Calculated properties

With HSE06 ΔSCF on r2SCAN+rVV10 geometries, we obtain for a Si atom (in SiH2; bonded to 2 H, and to 2 O of the surface) of the adsorbed product of the step SiH3* → SiH2* + H* (earlier: SiH3(NiPr2) dissociates at its bond to NiPr2) on adsorbate-free wurtzite-type ZnO(10-10) (θ = 0.75 nm⁻²) (remark: its lab check passed, but had no case like this; the product may have lower forms) a BE(Si 2p3/2) relative to E_vac of the surface prior to adsorption (single-line experimental calibration) of 106.59 eV.

With GGA-PBEsol, we obtain for the band of the rock of CH2 bonded to Al and C (mixed with the Al-O stretch of OH bonded to Al and Hf; bend of OH bonded to Al and Hf; the higher in wavenumber of 2 such; one mode per cell) at the reacting site after the step O-H* + AlEt3 → O-AlEt2* + C2H6 on hydroxylated monoclinic HfO₂(-111) slab carrying 2.3 bridging and 2.3 terminal OH groups per square nanometer (slab model with a cell area of 1.3 nm²) (remark: such values missed their lab check in r2SCAN+rVV10; the product may have lower forms) a harmonic wavenumber of 622 cm^-1.

With r2SCAN meta-GGA, we obtain for Au on Ga's site in zinc-blende GaAs (space group F-43m) (in its lowest form at each charge) an Ω_rel for q = -2 with EF at the valence-band maximum of 6.2 Å3, a relaxation volume ΔV_rel of the -2 charge state, Fermi energy at the conduction band edge of -29.3 Å3, a formation energy shift per percent of tensile biaxial (001) strain, q = -2, at EF = EV of -32 meV/% and a dE_f/dε (uniaxial stress ∥ [110], tensile ε > 0, q = -2, EF = E_VBM) of -16 meV/%.

Calculations on a bilayer of GaSe-type Ga2SSe (Se-Ga-Ga-S from the bottom) on GaSe-type Ga2SSe (S-Ga-Ga-Se from the bottom) sliding from AbbA BaaB to AbbA CbbC stacking (sites labeled bottom to top, uppercase for anions and lowercase for cations) with optB86b-vdW (remark: not checked against measurements; sensitive to the choice of valence shells) yield an interlayer binding energy (in AbbA BaaB stacking) of 19.02 meV/Å², an activation energy for interlayer sliding from AbbA BaaB stacking of 13.76 meV per unit cell, a sliding barrier per area (out of AbbA BaaB stacking) of 1.171 meV/Å², an interlayer sliding barrier from the AbbA CbbC stacking of 11.47 meV per unit cell and a peak interlayer shear stress (out of AbbA BaaB stacking) of 263 MPa.

Calculations on the gas-phase protolysis RuOClF3 + HCl → RuOCl2F2 + HF with ωB97X-D3(BJ) yield a r(Ru–Cl) for the bond formed in the first product of 2.21 Å, a MBO of the newly formed Ru–Cl bond in product 1 of 1.05, a Hirshfeld partial charge on the Ru atom of the first product of 0.84 e, a r_H–F (new bond in product 2) of 0.93 Å and a Mayer bond order of the new H-F bond in the second product of 0.97.

With rev-vdW-DF2//r2SCAN+rVV10, we obtain for the etch step (*O)3SiF + HF(g) → (*O)2SiF2 + *OH (HF breaking the Si-O back bond, with a neighbouring group of the surface as the proton's relay) on amorphous SiO₂ surface bearing 1.4 free OH groups per square nanometer (1.45 nm² slab cell, reaction at the Si with starting bonds of 1.58 Å to F and 1.62, 1.64 and 1.66 Å to O, of which the 1.62 Å one is cleaved) (remark: not checked against measurements; one patch of a glass that a learned potential made; one site of one small amorphous model; the surface is metastable, as it has a lower form) an E(product) − E(separated reactants) at the best site found of -1.69 eV.

Calculations on a C atom (in C5HF6O2; bonded to H and 2 C) of reacted hexafluoroacetylacetone (enol) (split into C5HF6O2 (on Y) and H (on O)) on OH-terminated bixbyite Y₂O₃(111) with a bridging OH density of 3.1 nm⁻² (θ = 0.52 nm⁻²) with r2SCAN on r2SCAN+rVV10 geometries (remark: other products may be lower; less sure, as electrons probably drifted into a level that the hole pulls down) yield a final-state partial charge on C from Bader analysis, including the charge of the core hole of -1.25 e and an adsorbate Bader electron gain in the core-hole state (overstates charge transfer) of 0.18.

With r2SCAN+rVV10, we obtain for wurtzite Zn0.67Mg0.33O with Be on 4.17% of the cation sites (stress-free, one quasi-random Zn30Mg16Be2O48 cell) an effective number of nearest neighbors of Zn of 4.0, a mean bond length at Zn sites of 1.970 Å, an effective number of nearest neighbors of Mg of 4.0, a mean bond length at Mg sites of 1.959 Å, an effective number of nearest neighbors of Be of 4.0 and a mean bond length at Be sites of 1.705 Å.

With rev-vdW-DF2//r2SCAN+rVV10, we obtain for GaEt3 adsorbed on Si(111), with one Cl on each top Si atom (coverage 0.87 × 10¹⁴ cm⁻², molecular state) (remark: not checked against measurements) an electronic adsorption energy ΔE_ads, exothermic negative of -0.49 eV.

Calculations on an O atom (neighbours Ga at 1.85 Å (which has 4 O), Ga at 1.89 Å (4 O), Ga at 1.98 Å (5 O), In at 2.49 Å (6 O); 2.43 Å from the defect) at an O vacancy (charge +2; the missing O was bonded to 1 In, 2 Ga and 1 Zn; nearest metals In at 2.0 Å, Ga at 2.3 Å, Zn at 2.4 Å, Ga at 2.4 Å and In at 2.7 Å) in amorphous indium gallium zinc oxide with an atomic ratio of In:Ga:Zn = 1:3:2 with r2SCAN meta-GGA (remark: such values missed their lab check; a learned potential made the glass; includes a lasting rearrangement of the glass) yield a ¹⁷O quadrupole coupling constant (C_Q) of 3.72 MHz and an electric-field-gradient (EFG) asymmetry η of 0.31.

With r2SCAN+rVV10, we obtain for La,V-codoped polar orthorhombic HfO₂ (Pca2₁) with 3.12% La and 3.12% V on the cation sites (zero external stress, random alloy modelled by one Hf₃₀LaVO₆₄ SQS) (remark: not checked against measurements) a BH of 193 GPa and a modulus of rigidity (Hill average) of 106 GPa.

With r2SCAN+rVV10//rev-vdW-DF2, we obtain for BH₃ on acac-precovered Ir(211) (1.6 acac/nm²) (1.82 nm² cell, acac: acetylacetonate) (remark: the same calculation in rev-vdW-DF2 missed its lab check on clean surfaces; a bond is so stretched that an adsorbate may be little more than its pieces; an adsorbed state may be short-lived; the layer has a lower arrangement that the search missed; the search may have missed a lower arrangement of the layer; the clean surface was searched harder than the layer; the clean surface's cell may differ in width) a shift in adsorption energy vs. the clean surface (positive if weaker) of 0.59 eV.

Calculations on the gas-phase reaction HfMe(OMe)3 → Hf(OMe)3 + Me with a collision-limit estimate on ωB97M-V//PBE0-D3(BJ) (remark: not checked against measurements) yield an upper limit of log10 k∞ (k∞ in s⁻¹) at 200 °C of -17.4, an upper limit of log10 k∞ (k∞ in s⁻¹) at 300 °C of -11.1 and an upper limit of log10 k∞ (k∞ in s⁻¹) at 400 °C of -6.6.

Calculations on Si interstitial near the SiO₂/Si₃N₄ interface (d = 6.6 Å from interface 2 into the a-Si₃N₄, bonded to 4 N (charge +4), bonded to 1 H, 2 N and 1 Si (charge -2)) with HSE06 hybrid DFT (remark: one site in one model; a metastable level; includes a wider rearrangement of the stack; the defect moves or rebonds away from this site; not converged with the cell's size; its depth differs with its charge; this method missed its lab check) yield a (-1/-2) charge transition level above the a-Si₃N₄ VBM of 3.04 eV, a trap level (-1/-2) below EC of a-Si₃N₄ of 1.40 eV, a (-1/-2) charge transition level above the a-SiO₂ VBM of 5.38 eV and a trap level (-1/-2) below EC of a-SiO₂ of 2.09 eV.

With r2SCAN meta-GGA, we obtain for a gold substitutional on molybdenum (AuMo) in molybdenum mononitride (space group Pnma, orthorhombic) (element-rich limits at μi = μi(pure element) or where a vacancy formation energy reaches zero, other compounds neglected) (remark: not checked against measurements; the perfect host can distort, which makes this less sure) a dissolution energy of Au from bulk Au (Mo-rich) of 4.97 eV and a dissolution energy of Au from bulk Au (N-rich) of 3.95 eV.

Calculations on a surface O atom (bonded to H and In; accepting an H bond from O, donating an H bond to O; level with the adsorbate-free surface's top heavy atom) beside the adsorbed product of the step O-Si(OEt)3* + H2O → O-Si(OH)(OEt)2* + EtOH (earlier: Si(OEt)4 binds at O-H and loses OEt as EtOH) on am-InGaZnO₄ with a surface OH concentration of 6.9 per nm² (θ = 0.86 nm⁻²) with r2SCAN on r2SCAN+rVV10 geometries (remark: one small patch, and a learned potential made the glass; the surface is metastable, as it has a lower form; the product may have lower forms) yield an O Bader charge (ground state) of -1.31 e and a final-state partial charge on O from Bader analysis, including the charge of the core hole of -0.81 e.

With r2SCAN-D4/SMD//B3LYP-D4 with 12 explicit outer waters, we obtain for Ce(H₂PO₄)₂(H₂O)₆+ = Ce(HPO₄)(H₂PO₄)(H₂O)₄ + 2 H₂O + H+ (aqueous) (ligand, in any protonation state: phosphate) (remark: the same calculation in ωB97M-V/SMD missed its lab check; the method's mean absolute error on like measurements is 2.6 log units; Ce's f orbital was held fixed, which can move it by several kJ/mol) a −log Ka at 25 °C of 8.3.

Calculations on the band of the Sn-Cl stretch of Cl bonded to Sn (one mode per cell) at the reacting site after the step MoO2Cl2 → MoO2Cl* + Cl* on uncovered rutile SnO₂(110) slab (slab model with a cell area of 1.3 nm²) with GGA-PBEsol (remark: such values missed their lab check in r2SCAN+rVV10; the product may have lower forms; less sure, as it couples to atoms that were held) yield a harmonic wavenumber of 343 cm^-1.

With HSE06-D3(BJ)//r2SCAN+rVV10 with a CCSD(T) cluster correction, we obtain for the etch step (*N)SiF3 + HF(g) + H2O(g) → *NH + H2O(g) + SiF4(g) (HF breaking the last Si-N back bond, with H2O as the proton's relay; once the site has reacted with 2 HF) on β-Si₃N₄(0001) with OH and NH coverages of 6.0 and 6.0 nm⁻² (lateral cell size: 1.50 nm²) (remark: not checked against measurements; the adsorbed state has already changed a bond; the reference surface relaxed to a lower form; the surface is metastable, as it has a lower form) a simultaneous adsorption energy of both reactant molecules (below zero when bound) of -1.07 eV.

Calculations on Zn_Hf near the a-HfO₂/a-InGa₃Zn₂O₈ interface (within a-InGa₃Zn₂O₈, 0.1 Å beyond interface 1, first shell of 6 O) with HSE06 hybrid DFT (remark: one site in one model; its depth differs with its charge) yield a total spin magnetic moment (q = -2) of 0.00 μB, a d_min of the Zn atom (bond to O, q = -2) of 1.816 Å and an intrinsic atomic orbital charge, Zn atom, q = -2 of 1.48 e.

Calculations on an ordered monolayer of the amine C6H7N (R-NH2 → RNH2*, R = phenyl) on bare MgO(100) (3.79 molecules per nm², 2 per cell) with BEEF-vdW on rev-vdW-DF2 geometries (remark: this kind of calculation missed its lab check; such changes were mostly too negative) yield a vacuum level shift ΔE_vac on coating, excluding band bending of -0.53 eV.

With r2SCAN+rVV10, we obtain for a CaTiO₃-based perovskite alloy with 6 Sr on the Ca sublattice and 6 Zr on the Ti sublattice per 8 formula units (SQS, no configurational averaging, zero stress, space group: P1) (remark: not checked against measurements) an average distance from Ca to its bonded neighbors of 2.458 Å, a shortest nearest-neighbour bond length at Ca sites of 2.341 Å, an effective number of neighbours coordinating calcium of 6, a maximum deviation of calcium from its ideal crystallographic position of 0.37 Å, an average distance from Sr to its bonded neighbors of 2.677 Å and a shortest nearest-neighbour bond length at Sr sites of 2.456 Å.

Calculations on an O atom (bonded to 2 In and 2 Ga; 3.26 Å from the defect) at an O vacancy holding one H (charge -1; as H on metal; the missing O was bonded to 4 In; nearest metals In at 2.0 Å, In at 2.2 Å, In at 2.4 Å, In at 2.6 Å and Ga at 3.4 Å) in amorphous indium gallium oxide with an atomic In:Ga ratio of 2:1 with r2SCAN meta-GGA (remark: not checked against measurements; a learned potential made the glass; it may ionize in a larger cell; metals trap two of the electrons, and in HSE06 such forms are almost never as stable as charge +1; includes a lasting rearrangement of the glass; without the cell's charged background, about 0.2 eV higher per unit of positive charge; with the core hole its sign may differ) yield an initial-state ΔBE(O 1s) vs. the O mean in the defect-free film of 0.46 eV and a defect-induced initial-state shift in the O 1s binding energy of the same atom of 0.47 eV.

With RPBE on r2SCAN geometries, we obtain for the recoil ejection of AlF from the surface of initially unterminated α-Al₂O₃(0001) carrying O-to-2 F replacements at 5.1 per nm² (kick away from the surface along its normal, on AlF as a whole incl. bridging ligands, 2 Al-O, 2 Al-F and 1 F-Al anchoring bonds, Al 1.70 Å below the topmost atom, 1.37 nm² cell, 0 K) (remark: not checked against measurements) a ΔE for removal of neutral AlF to infinity (all atoms frozen) of 10.75 eV.